Simulation summary

Crystal  Symmetry  Method  Remark  Cell volume per atom [Å³ per atom]
VFe₂Ni₉  Immm  r²SCAN  doubtful  10.9